DFT results

crystal & system & method & remark & anharmonic wavenumber estimated from a Morse potential [1/cm] \\
\hline
α-quartz SiO2(10-10) with 7.6 vicinal silanols per nm² & band of the O-H stretch of hydrogen-bonded OH bonded to Si (5 modes per cell), 1.3 nm² cell & r²SCAN+rVV10 & such values missed their lab check in r2SCAN+rVV10; rough for a hydrogen-bonded group & 3145 \\